Calculated properties

m-HfO$_{2}$, N interstitial, net spin 0 μB at charge -1 and 1 μB at charge -2 by HSE (remark: one charge is never the lowest (negative U); one vibration describes it poorly; the host also self-traps holes; such values missed their lab check) -> emission linewidth at 0 K for hole capture by the -2 charge state 0.56 eV